formula & space group & functional & B$_0$ [GPa] \\
\hline
AlGa3P4 & P-43m & GFN1-xTB (tight binding) & 70 \\